orthorhombic Pt3Ti2 (Cmcm) by DFT-r2SCAN => E_f -1.00 eV atom⁻¹
murashkoite (iron monophosphide) by DFT-r2SCAN => E_f -0.45 eV atom⁻¹ [experiment: formation enthalpy = -28 kcal/mol (298 K)]
tetragonal Be4Fe2Rh3Si (P4/mmm) by DFT-r2SCAN => E_f -0.43 eV atom⁻¹
zinc-blende lithium bromide by DFT-r2SCAN => E_f -1.74 eV atom⁻¹ [experiment: LiBr (NaCl type, Fm-3m): formation enthalpy = -83.9 kcal/mol (298 K)]
hexagonal AgBaP (P63/mmc) by HSEsol => E_f -0.86 eV atom⁻¹
orthorhombic O3Sr4 (Cmmm) by DFT-r2SCAN => E_f -2.42 eV atom⁻¹
triclinic FeMn2MoO6 (P1) by r²SCAN+U => E_f -1.91 eV atom⁻¹
tetragonal BaLa3Mn4O12 (I4/mmm) by DFT-r2SCAN => E_f -2.92 eV atom⁻¹
MgZn3O4 (I4/mmm) by DFT-r2SCAN => E_f -1.90 eV atom⁻¹
monoclinic Ge3Ir4 (P21/m), spin-restricted by DFT-r2SCAN => E_f -0.18 eV atom⁻¹
orthorhombic lithium hexafluoroaluminate by r²SCAN0 => E_f -3.57 eV atom⁻¹ [experiment: formation enthalpy = -3383.6 kJ/mol (298 K)]
orthorhombic Mo2Sb2Te (Pbcn), spin-restricted by r²SCAN+rVV10 => E_f 0.13 eV atom⁻¹
tetragonal BrHOSn (P-421c) by r²SCAN+rVV10 => E_f -1.08 eV atom⁻¹
Zn2In2Se5 (C2) by r²SCAN+rVV10 => E_f -0.75 eV atom⁻¹
tetragonal Co9NaSi4 (I4/mcm) by DFT-r2SCAN => E_f -0.18 eV atom⁻¹
monoclinic Li5N (C2/c) by DFT-r2SCAN => E_f -0.28 eV atom⁻¹
monoclinic B2Ti3Y2 (P2/c) by DFT-r2SCAN => E_f -0.39 eV atom⁻¹
ReIr (Pmma) by DFT-r2SCAN => E_f -0.32 eV atom⁻¹
TiGeMoS4 (P1) by r²SCAN+rVV10 => E_f -0.99 eV atom⁻¹
cubic trimanganese silicide (Pm-3n) by DFT-PBEsol => E_f -0.28 eV atom⁻¹ [experiment: Mn3Si (cubic, Fm-3m): formation enthalpy = -110.5 kJ/mol (298 K)]
monoclinic Ge2MoO7 (P21/m) by r²SCAN+rVV10 => E_f -1.82 eV atom⁻¹
monoclinic Co2Li2Na2NiO11W2 (C2) by r²SCAN+U => E_f -1.90 eV atom⁻¹
orthorhombic FeOsY (Imma) by DFT-r2SCAN => E_f -0.24 eV atom⁻¹
orthorhombic nickel tantalate (Pnnm) by r²SCAN+U => E_f -2.76 eV atom⁻¹